Calculated properties

We ran MACE-MPA-0+D3(BJ) (machine-learned potential) on tetragonal barium hafnium sulfide Ba₄Hf₃S₁₀ (space group I4/mmm) and found that its volume is 25.3 Å³/atom.
We ran DFT (PBEsol) on tetragonal Ta₂Ni₃ intermetallic (space group P4/nmm) and found that its volume is 13.3 Å³/atom.
We ran r2SCAN meta-GGA on monoclinic magnesium tin mercury telluride MgSn₂HgTe₄ (space group P2/m) and found that its density of states within about 0.2 eV of the Fermi level is 0.287 states/eV per atom.
We ran r2SCAN meta-GGA on Au3In2 (space group P-3m1) (+0.8% biaxial strain in the (10-10) plane) and found that its volume is 21.2 Å³/atom.
When monoclinic Al7 As6 Ga1 P2 (space group Pm) ((100) in-plane biaxial strain of -2%) is calculated with GFN1-xTB (tight binding), the energy relative to the unstrained cell is 5.891 meV/atom and the mean in-plane stress, positive in tension is -2.211 GPa.
We ran DFT (PBEsol) on trigonal Cd1 Mg5 S5 Se1 (space group P3m1) (remark: without LO-TO splitting) and found that its highest zone-center phonon is 388 cm-1.
When monoclinic C₄H₆N₆S₃ (space group C2/c) is calculated with rVV10 (remark: doubtful), the electron effective mass is 5.91 m_e.
We ran WC on hexagonal cesium iron iodide CsFeI₃ (space group P6₃/mmc) (FM ordering) and found that its density of states within about 0.2 eV of the Fermi level is 1.232 states/eV per atom, its spin polarisation near the Fermi level is -100 % and its largest spin moment on one atom is 3.447 μB.
We ran HISS on hexagonal As1 Ca1 Ga1 O1 (space group P6₃mc) and found that its volume is 18.8 Å³/atom.
When trigonal tin cadmium bromide Sn₂CdBr₆ (space group P3̄1m) is calculated with DFT-LDA, the elastic constant C33 is 33.73 GPa, the elastic constant C44 is 11.45 GPa and the Poisson's ratio (Hill average) is 0.344.
When tetragonal As1 Bi1 Tl2 (space group I4̄2d) ((110) in-plane biaxial strain of -2.4%) is calculated with PET-OMat-S (machine-learned potential), the volume is 36.3 Å³/atom.
We ran DFT (PBEsol) on Cd4ZnSe3STe (space group C2) (Imm2 order with 20% unlike pairs) (remark: doubtful: it relaxed to a cell whose proportions differ from the given one's by over 8%) and found that its volume is 27.4 Å³/atom.
We ran DFT (PBEsol) on trigonal hafnium zirconium vanadium nitride Hf₃Zr₂VN₆ (space group P3m1) and found that its formation energy is -1.67 eV/atom.
We ran r2SCAN meta-GGA on rhombohedral lutetium molybdenum tungsten nitride Lu₂MoWN₆ (space group R3) (remark: doubtful) and found that its hole mass (harmonic mean over directions) is 0.930 m_e.
We ran DFT (PBEsol) on MnCoNi14 (space group Amm2) and found that its formation energy is 0.00 eV/atom.
When cubic Fe₄Ir₈In₃Ga intermetallic (space group Pm3̄m) (lattice parameters set to Fe₄Co₈In₃Ga values) is calculated with DFT (PBEsol), the magnetic moment is 1.02 μB/atom.
When orthorhombic dimanganese boride (Mn₂B) (space group Fddd) is calculated with r2SCAN meta-GGA, the longest distance from Mn to its first shell of neighbours is 2.666 Å.
When tetragonal Sr₂PtAuGa₁₂ intermetallic (space group I4/mmm) (lattice parameters set to Sr₂PtAuAl₁₂ values) is calculated with PET-OMAD-S (machine-learned potential), the bulk modulus is 56 GPa.
When Ti8ZnC4 (space group I4/m) is calculated with DFT (PBEsol), the volume is 13.1 Å³/atom.
When orthorhombic VFeCoRh intermetallic (space group Pmmm) is calculated with r2SCAN meta-GGA (remark: doubtful; without LO-TO splitting), the highest zone-center phonon is 273 cm-1.
We ran PET-OMat-S (machine-learned potential) on tetragonal Hg1 Mn2 S2 Te1 (space group I4̄m2) (remark: not the ground state) and found that its lowest optical phonon at the zone centre (negative if imaginary) is 31.69 cm⁻¹.
We ran r2SCAN meta-GGA on trigonal NiAuAgIn₂ intermetallic (space group P3m1) ([112̄0] axis strained by -3%, remaining dimensions unchanged) and found that its calculated band gap is 0.00 eV.
When Ta3NbO10 (space group Cm) (-1.6% biaxial strain in the (001) plane) is calculated with r2SCAN meta-GGA, the electron effective mass is 0.76 m_e.
We ran r2SCAN meta-GGA on monoclinic hafnium zirconium titanium silicide Hf₂ZrTiSi₄ (space group Pm) (-3% uniaxial strain parallel to [100]) and found that its lattice constant a is 5.044 Å, its lattice constant b is 3.764 Å, its lattice constant c is 6.885 Å, its density is 7.731 g/cm³, its mean distance to the nearest neighbour is 2.534 Å and its shortest distance from Zr to its first shell of neighbours is 2.660 Å.